DFT results

Task: estimate the LDA result for an NbOI2-type monolayer of NbOClBr (Cl and Br on alternate bridges, with the metals paired across Cl) (in a form that is antipolar, with alternate rows of cells reversed, on the polar form's lattice) (remark: not checked against measurements).
Answer: ΔE relative to the polar phase 0.1 meV per 8-atom cell

Task: estimate the r²SCAN+rVV10 result for 2D HfOF2 (monolayer, NbOI2 prototype) (lowest form kept from a search in a 1×1 cell, on the polar form's lattice, space group Pmma) (remark: not checked against measurements; it has no polar well; only roughly relaxed, and may have returned to the polar or another known form).
Answer: ΔE relative to the polar phase -249.00 meV per 8-atom cell, absolute electrostatic potential step across it 0.00 V and vertical distance between the topmost and bottommost atoms 2.40 angstrom